DFT results

With DFT (PBEsol), we obtain for BeCu2GeSe2S2 (C2) an atomic volume of 18.3 Å³/atom.
Calculations on V2Ni4AlGa5 (I4/mmm) with DFT (r2SCAN) yield an enthalpy of formation of -0.38 eV/atom.
Calculations on BaTeF<sub>6</sub> (Fm-3m) with DFT (PBEsol) (remark: without LO-TO splitting) yield a maximum zone-center phonon frequency (no LO-TO splitting) of 545 cm⁻¹.
With MS-PBEl, we obtain for PtTa<sub>4</sub> (Fmmm) an atomic volume of 17.1 Å³/atom.
With PET-MAD-S 1.6 (machine-learned potential), we obtain for AuLaO2 (R-3m) an atomic volume of 19.3 Å³/atom.
Calculations on cobalt disilicide (CoSi<sub>2</sub>) (P4/mmm) with DFT (PBEsol) yield an enthalpy of formation of -0.45 eV/atom. Measurements on CoSi2 (Fm-3m) find a formation enthalpy of -24.6 kcal/mol (298 K).
With DFT (r2SCAN), we obtain for ZnCdMgS<sub>3</sub> (Imm2) an atomic volume of 22.4 Å³/atom.
With vdW-DF3-opt1, we obtain for MoHf<sub>4</sub> (I4/m) an atomic volume of 20.1 Å³/atom.
With DFT (PBEsol), we obtain for Sr<sub>3</sub>PCl<sub>3</sub> (Pm-3m) an ε(0) of 10.1.
With r2SCAN+rVV10+SOC, we obtain for BaMgAg2 (R-3m) an atomic volume of 28.0 Å³/atom.
Calculations on ordered InP<sub>0.25</sub>Sb<sub>0.75</sub> (R3m) with DFT (LDA) yield an atomic volume of 31.4 Å³/atom.
Calculations on LiCsSe (P-6m2) with MGGAC yield an electron band mass of 0.39 m_e.
With HSE06+D3(BJ), we obtain for ordered Si<sub>0.75</sub>Ge<sub>0.25</sub>S<sub>2</sub> (I-42m) a calculated E<sub>gap</sub> of 2.36 eV.
With evGW@r2SCAN, we obtain for Na2MnSnS4 (I-4) a calculated E<sub>gap</sub> of 3.45 eV. When NaSn0.5Mn0.5S2 (alloy, trigonal, R-3m) is measured, the band gap is 0.7 eV.
With hybrid DFT (HSE06), we obtain for Al<sub>3</sub>InPSb<sub>3</sub> (R3m) an enthalpy of formation of -0.31 eV/atom.
With PBEsol+SOC, we obtain for PdCu<sub>2</sub>Ti (P4/mmm) a magnetic moment of 0.29 Bohr magnetons per atom.
With DFT (PBEsol), we obtain for BaHfSiO5 (C2/c) a cell parameter a of 7.017 Å, a b-axis lattice constant of 9.344 Å, a c-axis lattice parameter of 7.537 Å, a ρ of 6.242 g/cc, an average nearest-neighbor distance ⟨d<sub>NN</sub>⟩ of 1.843 Å and a ∠(a, c) of the conventional cell of 114.1 °.
With DFT (PBEsol), we obtain for MoNi (Pmma) an electronic density of states near the Fermi level (within about 0.2 eV) of 0.873 states/eV per atom, a mean Fermi velocity ⟨v<sub>F</sub>⟩ of 3.451 10⁵ m/s, a direction-averaged ω<sub>p</sub> of 5.439 eV and a (ρλ)_avg over directions of 7.623 10⁻¹⁶ Ω m².
Calculations on GaTi<sub>2</sub>Ge<sub>3</sub> (Amm2) with PET-OMAD-S (machine-learned potential) yield an atomic volume of 15.5 Å³/atom.
With DFT (PBEsol), we obtain for SnAg<sub>2</sub>Te<sub>3</sub> (Cmc2<sub>1</sub>) a G<sub>H</sub> of 12.77 GPa, a VRH-averaged elastic modulus E of 34.95 GPa, a Poisson's ratio (Voigt–Reuss–Hill average) of 0.369, an isotropic aggregate V<sub>P</sub> of 3.169 km s⁻¹, a speed of sound (shear waves, polycrystal) of 1.444 km s⁻¹ and a Debye temperature from elastic constants of 152.0 K.
Calculations on TlPt<sub>3</sub> (Pm-3m) with DFT (PBEsol) yield a speed of sound (shear waves, polycrystal) of 1.722 km s⁻¹ and a Debye temperature from elastic constants of 227.5 K.
With DFT (PBEsol), we obtain for InCa<sub>2</sub>KCl<sub>6</sub> (R3) (remark: without LO-TO splitting) a maximum zone-center phonon frequency (no LO-TO splitting) of 252 cm⁻¹.
With DFT (r2SCAN), we obtain for Cd<sub>3</sub>MgOTe<sub>3</sub> (Pm) a calculated E<sub>gap</sub> of 0.00 eV.
With DFT (PBEsol), we obtain for K<sub>2</sub>SF<sub>6</sub> (Fm-3m) an enthalpy of formation of -2.20 eV/atom.